DFT results

Within r²SCAN, B2AsP (space group P-4m2) is found to have a clamped-ion dielectric permittivity ε(∞) of 9.08, a vibrational part of the static dielectric constant of 0.08, an index of refraction of 3.01, a birefringence Δn of 0.008, a below-gap reflectance of 0.252 and an electronic polarizability αe of 8.80 Å³ per formula unit.
Within HSE06 + SOC, CoPS (cobalt phosphosulfide) (space group Pbca) is found to have a ni at 900 K of 1.7e+15 cm⁻³.
Conduction-band electrons in NiSrTeO₆ (space group P312) was studied in HSE06 + SOC, where its Seebeck coefficient (1e+18 cm⁻³ doping, 300 K) equals -677 uV/K, its Seebeck coefficient (1e+19 cm⁻³ doping, 300 K) equals -479 uV/K, its Seebeck coefficient (1e+20 cm⁻³ doping, 300 K) equals -285 uV/K and its Seebeck coefficient (1e+21 cm⁻³ doping, 300 K) equals -121 uV/K.
Within r2SCAN + SOC, p-type carriers in Hg₂CuBSe₄ (space group I4̄) (remark: The undoped crystal's own electrons and holes change the coefficient by 10 μV/K or more up to 10¹⁹ per cm³ at 300 K, up to 10²⁰ at 600 K and up to 10²⁰ at 900 K, and the second set's often at heavier doping and lower temperature too. Those values, of which some even have their sign reversed, hang on the gap, and on giving electrons and holes the same relaxation time. r2SCAN usually makes a gap too narrow) is found to have a Seebeck coefficient (1e+18 cm⁻³ doping, 300 K) of -51 uV/K, a Seebeck coefficient (1e+19 cm⁻³ doping, 300 K) of 213 uV/K, a Seebeck coefficient (1e+20 cm⁻³ doping, 300 K) of 156 uV/K and a Seebeck coefficient (1e+21 cm⁻³ doping, 300 K) of 74 uV/K.
Heusler MnCo₂Ge was studied in r²SCAN, where its magnetic moment on the cobalt atom equals 1.04 μ_B, its magnetic moment on the manganese atom equals 3.17 μ_B and its magnetic moment on the germanium atom equals -0.05 μ_B. As measured, MnCo2Ge (Fm-3m) has an ordered moment of 0.75 μB (for Co, spin moment, neutron scattering) and an ordered moment of 3.61 μB (for Mn, spin moment, neutron scattering).
Within r²SCAN, Zn₂Sc (space group P6₃/mmc) is found to have a one-dimensional rms displacement of Sc atoms at 298 K of 0.089 angstrom and a one-dimensional rms displacement of Zn atoms at 298 K of 0.087 angstrom.
Within r2SCAN+rVV10, In3ZrF7 (space group P1) (remark: without LO-TO splitting) is found to have a highest-frequency Γ mode without LO–TO splitting of 565 cm⁻¹.
Mn₄Ca₅O₉ (space group Cm) was studied in r2SCAN+U, where its mean on-site force constant Φii of Ca equals 171 N/m, its mean on-site force constant Φii of Mn equals 105 N/m and its mean on-site force constant Φii of O equals 124 N/m.